Computed values

* pristine rhodium (111) substrate, C atom (bonded to H, C and N, and to Rh of the surface; one of 2 alike) of intact adsorbed pyrrole, at a coverage of 1.01/nm²: PBEsol ΔSCF on r2SCAN+rVV10 geometries (remark: not checked against measurements) core-level C 1s binding-energy shift (relative to C bonded to H, N and C in gaseous pyrrole, after adding the adsorbate-free surface's work function) -0.17 eV
* bare NiAl(110), C atom (bonded to 2 O and C, and to Ni of the surface) of intact adsorbed CF3COOH, coverage 1.08 per nm²: RPBE ΔSCF on r2SCAN+rVV10 geometries (remark: not checked against measurements) core-level C 1s binding-energy shift (relative to C bonded to 2 O and C in gaseous CF3COOH, after adding the adsorbate-free surface's work function) -4.79 eV
* O-covered Mo(110) (0.50 ML, threefold sites, 2×1), C atom (in C5HF6O2; bonded to H and 2 C) of reacted hexafluoroacetylacetone (enol) (split into C5HF6O2 (on Mo) and H (on O)), at a coverage of 0.89/nm²: r2SCAN ΔSCF on r2SCAN+rVV10 geometries (remark: not checked against measurements; other products may be lower) core-level C 1s binding-energy shift (relative to C bonded to H and 2 C in gaseous Hhfac, after adding the adsorbate-free surface's work function) -2.52 eV, initial-state part of the C 1s shift (relative to C bonded to H and 2 C in gaseous Hhfac, after adding the adsorbate-free surface's work function) 0.23 eV, final-state (screening) part of the C 1s shift (relative to C bonded to H and 2 C in gaseous Hhfac, after adding the adsorbate-free surface's work function) -2.75 eV
* pristine copper (111) substrate, C atom (in C3H7Cl2Si; bonded to 2 H and 2 C) of reacted Si(nPr)Cl3 (split into C3H7Cl2Si (on Cu) and Cl (on Cu)), at a coverage of 1.14/nm²: r2SCAN ΔSCF on r2SCAN+rVV10 geometries (remark: not checked against measurements; other products may be lower) core-level C 1s binding-energy shift (relative to C bonded to 2 H and 2 C in gaseous Si(nPr)Cl3, after adding the adsorbate-free surface's work function) -1.85 eV, initial-state part of the C 1s shift (relative to C bonded to 2 H and 2 C in gaseous Si(nPr)Cl3, after adding the adsorbate-free surface's work function) 0.22 eV, final-state (screening) part of the C 1s shift (relative to C bonded to 2 H and 2 C in gaseous Si(nPr)Cl3, after adding the adsorbate-free surface's work function) -2.07 eV